Calculated properties

Task: estimate the HSE06-D3(BJ) result for the band of the rock of CH3 bonded to Si (mixed with the antisymmetric Si-C stretch of CH3 bonded to Si; the 2nd highest in wavenumber of 3 such; 2 modes per cell) at the reacting site before the step O-SiMe3* + SiCl4 → O-SiCl3* + SiMe3Cl (earlier: SiMe3(NMe2) binds at O-H and loses NMe2 as HNMe2) on hydroxylated (101) face of α-cristobalite SiO2 with 4.9 OH nm⁻² present as single silanols (cell covering 1.6 square nanometres) (remark: not checked against measurements).
Answer: infrared band strength per cell for out-of-plane polarisation 0.1 km/mol